DFT results

Task: estimate the PET-MAD-S 1.6 (machine-learned potential) result for a Sr substitutional on Y (14-fold site) in InPd4Y5 [P4/mmm] (1 out of 20).
Answer: substitution energy E_sub 0.69 eV